Computed values

| compound | space group | theory | remark | magnetic moment [μB/atom] |
|---|---|---|---|---|
| strontium copper manganese germanide (SrCuMnGe2) | C2 | HSEsol | not the ground state | 0.76 |